Computed values

| Crystal | Symmetry | Theory | E$_{form}$ [eV atom⁻¹] |
|---|---|---|---|
| Au2Al3Si | Pn-3m | r2SCAN | -0.30 |